DFT results

When Bi2Sr2O7 [C2/m] is calculated with G0W0+BSE, the Eb (lowest direct exciton) is 1.068 eV, the excitation energy of the lowest-lying bright excitonic state is 2.803 eV and the RI at 589 nm (incl. excitons) is 2.037.
When Fe2V3Nb3 [Fmmm] (Fmmm order with 75% unlike pairs) is calculated with PET-OMat-S (machine-learned potential), the formation energy per atom is 0.04 eV/atom.
We ran sX-LDA on C2H12F6N6Ti [C2/m] and found that its computed Eg (direct) is 4.044 eV.
We ran DFT (PBEsol) on Al5Ni3IrRu [P4mm] (+3% biaxial strain in the (001) plane) and found that its DOS within ~0.2 eV of EF is 0.348 states/eV per atom and its mean in-plane stress σ∥ (positive = tensile) is 6.597 GPa.